Computed values

Crystal & Symmetry & Theory & Bulk modulus B$_{0}$ [GPa] \\
\hline
Au$_{2}$Zn & #139 & r²SCAN & 140 \\